| crystal | system | theory | remark | result |
|---|---|---|---|---|
| oxygen-deficient antipolar Pbca Hf$_{0.5}$Zr$_{0.5}$O$_{2}$ with cation fractions of 3.12% Al and 3.12% Ga compensated by vacancies at 1.56% of the oxygen positions | no applied stress, one SQS realization with cell contents Hf$_{15}$Zr$_{15}$AlGaO$_{63}$ | r2SCAN+rVV10 | not checked against measurements | relative energy with respect to the ferroelectric Pca2_1 phase -4.5 meV per formula unit |
| GaAs (F-43m) with Mg on 3.12% of the Ga sites (6.9×10²⁰ cm⁻³) | periodic array of neutral dopants, at the undoped r2SCAN lattice, no spin-orbit coupling | HSE06 on r2SCAN geometries | not checked against measurements | doped-to-undoped band velocity ratio at the Fermi surface, corrected for supercell band folding 0.97; unfolded-band spectral weight at k$_{F}$ 95 %; proportion of the band's wavefunction weight on Mg sites at E = E$_{F}$ 0.6 %; wavefunction weight of the undoped band on the replaced atom at k$_{F}$ 0.9 % |
| In$_{2}$O$_{3}$ (cubic, Ia-3) with 6.25% La occupancy of the In sublattice (1.9×10²¹ cm⁻³) | ordered array of neutral impurities, 6 nearest-neighbor O, pure host's r2SCAN lattice, local symmetry 2, spin-orbit coupling neglected | LAK on r2SCAN geometries | not checked against measurements; another form is close in energy, and other methods may prefer it; other states lie between the host-like edges | theoretical gap between occupied and unoccupied bands of the doped supercell at the sampled k-points 2.133 eV |
| amorphous InGaZnO4 (cooled at 270 K/ps) | O atom (bonded to 2 In and 2 Zn; to 2 In and 1 Zn without the defect; 2.80 Å from the defect) at interstitial H (charge -1; as a hydroxyl; nearest metals Zn at 2.6 Å, In at 2.6 Å, In at 2.7 Å, Ga at 3.0 Å and In at 3.4 Å) | r2SCAN | such values missed their lab check; a learned potential made the glass; metals trap two of the electrons, and in HSE06 such forms are almost never as stable as charge +1 | ¹⁷O quadrupole coupling constant (C_Q) 4.26 MHz; EFG asymmetry parameter η 0.83 |